Simulation summary

tetragonal NbNaO3 [P4/mbm], (100) plane strained biaxially by +1%, remaining dimensions unchanged | PBEsol | strain energy per atom 2.565 meV atom⁻¹ | average in-plane stress (tensile positive) 3.810 GPa
Ta3Co8Al [C2/m] | LDA | density of states N(E) averaged over approximately E_F ± 0.4 eV 0.714 states/eV per atom
tetragonal HfO2 | PBE (remark: doubtful: it includes the strain energy of another functional's geometry) | formation energy per atom -3.40 eV per atom; vs observed: HfO2 (phase not stated): formation enthalpy -3.924 eV/atom (298 K)
hexagonal ZrP | PBEsol | crystal density 5.608 g/cm^3 | average nearest-neighbor distance 2.594 Å | cell parameter a 3.659 Å | c 12.48 Å | average of the 6 shortest interatomic distances from the Zr site 2.628 Å; vs observed: density 5.57 g/cm³ (β, X-ray), a = 3.684, c = 12.554 Å (β, TiP type, hexagonal)